C6H8Br2Cl4N4Pd (C2/c) by r²SCAN+rVV10 shifted to the HSE06 gap → refractive index at 589 nm for light polarized at 16° to a 1.70, RI at 589 nm (along b) 1.75, RI at 589 nm (41° from the c axis) 1.95